Computed values

Within Ziman's formula (on r2SCAN's electron-phonon coupling, with PBEsol's spin-orbit correction), cubic InTe (Fm-3m) (spin-orbit: if heavy) is found to have a phonon-limited TCR at 300 K (r2SCAN, including any SOC correction) of 0.340 % per K.
cubic MgSc$_{3}$N$_{3}$ (I-43m) was studied in DFT-r2SCAN, where its ΔE$_{f}$ equals -1.70 eV/atom.
BaCa2Cd4Zn2P6 (C2/m) was studied in DFT-r2SCAN, where its vertical energy gap from the conduction band edge to the next band up equals 0.95 eV, its smallest energy separation to the next band among states near the valence band maximum equals 0.00 eV, its minimum eigenvalue of the hole effective-mass tensor equals 0.32 m₀, its hole effective mass in the heaviest direction equals 0.69 m₀, its energy separation between the VBM and the opposite-spin valence band edge equals 0.00 eV and its energy separation to the next band at the valence band maximum equals 0.03 eV.
Within r2SCAN+rVV10, a (100) slab of irarsite (IrAsS) (P2$_{1}$3) is found to have a γ$_{surf}$ of 1.77 J m-2.
tetragonal Ag$_{2}$MgGeTe$_{4}$ (I-4) was studied in DFT-r2SCAN, where its magnetization M equals 0.00 μB/atom.
Within r2SCAN+rVV10, a (21-34)-oriented rhombohedral TlSbTe$_{2}$ surface (R-3m) is found to have a γ$_{surf}$ of 0.36 J m-2.
Within derived from AMSET without the carriers' screening of phonons (r2SCAN's bands fitted to HSE06's, with spin-orbit coupling), and from the phonons' Boltzmann equation (r2SCAN+U), orthorhombic CsCuO$_{2}$ (Cmcm) (temperature: 300) is found to have a ZT_max (p-type, T = 600 K, κ$_{ph}$ scaled from 300 K) of 0.050.
Within r2SCAN+rVV10, orthorhombic Na$_{2}$CuSb (Cmcm) is found to have a volume per atom of 23.9 A^3/atom.